[HISS] Ga5NP4 in R3m: volume = 18.1 Å³/atom